Simulation summary

| formula | space group | method | V/N [Å^3/atom] |
|---|---|---|---|
| CuP15 | P21/c | HSEsol | 21.6 |
| CuLa<sub>2</sub>LiO<sub>6</sub> | R-3 | r²SCAN | 11.2 |